Calculated properties

formula & method & remark & result \\
\hline
CrSb (10$\bar{1}$0)/TlBr (100) junction & r2SCAN+rVV10 & this method failed a lab check: work of separation & work of separation W$_{sep}$ 0.433 J/m² \\
YGe (111)/Ca$_4$As$_2$O (001) junction & r2SCAN+rVV10 & this method failed a lab check: work of separation & work of separation W$_{sep}$ 1.07 J/m² \\
cubic HfO$_2$ (110)/tetragonal BaTiO$_3$ (110) junction & r2SCAN+rVV10 & - & work of separation W$_{sep}$ 1.89 J/m²; shortest distance across the interface 1.87 angstrom; interface dipole (ID) 0.458 eV \\
In (001)/CoGe (110) junction, fit 2 & r2SCAN+rVV10 & - & work of separation W$_{sep}$ 2.43 J/m²; shortest distance across the interface 2.58 angstrom; Φ(In) − Φ(CoGe) -0.751 eV \\
La$_2$Zr$_2$O$_7$ (110)/KTaO$_3$ (110) junction & r2SCAN+rVV10 & - & work of separation W$_{sep}$ 1.27 J/m²; shortest distance across the interface 2.00 angstrom; interface dipole (ID) 0.198 eV \\
Sn (100)/HfO$_2$ (210) (polar orthorhombic hafnia type) stack & r2SCAN+rVV10 & this method failed a lab check: a work of adhesion's change between two substrates & work of separation W$_{sep}$ 0.750 J/m²; W$_{ad}$ (capped at 2γ_metal) 0.748 J/m²; Young's contact angle 75.0 deg \\
ZrGeO$_4$ (001)/ferroelectric orthorhombic ZrO$_2$ (100) junction & r2SCAN+rVV10 & - & work of separation W$_{sep}$ 3.26 J/m²; shortest distance across the interface 2.12 angstrom; interface dipole (ID) -0.105 eV \\
HfSe$_2$ (0001)/In$_2$Si$_2$O$_7$ (110) junction & r2SCAN+rVV10 & - & work of separation W$_{sep}$ 0.376 J/m²; shortest distance across the interface 2.92 angstrom; interface dipole (ID) -0.743 eV \\